Computed values

PbS2Se2Sn3, nanosheet
functional: HSE06 hybrid DFT
remark: doubtful: it includes the strain energy of another functional's geometry
mixing enthalpy ΔH_mix with respect to Sn2SSe and Pb2SSe in the same 2D structure: 5.439 meV atom⁻¹